Calculated properties

| Formula | Space group | System | Functional | Work function [eV] |
|---|---|---|---|---|
| CoGe$_{2}$Sm | No. 63 | (170) surface | r2SCAN meta-GGA | 4.13 |
| AgPd | No. 166 | (10$\bar{1}$4) surface | r2SCAN meta-GGA | 4.81 |
| AgGa$_{2}$Zr$_{7}$ | No. 123 | (115) surface | DFT (PBEsol) | 4.11 |
| N$_{9}$Na$_{2}$Zr$_{8}$ | No. 166 | (0001) surface | r²SCAN+rVV10 | 3.63 |
| Au$_{5}$Cu | No. 44 | (010) surface | r2SCAN meta-GGA | 5.09 |
| CaGe$_{3}$La | No. 63 | (170) surface | r2SCAN meta-GGA | 3.59 |
| Ti2BeN | Cmcm | (021) surface | DFT (PBEsol) | 3.88 |
| As$_{4}$CdIn$_{4}$Te | No. 164 | (0001) surface | r²SCAN+rVV10 | 6.19 |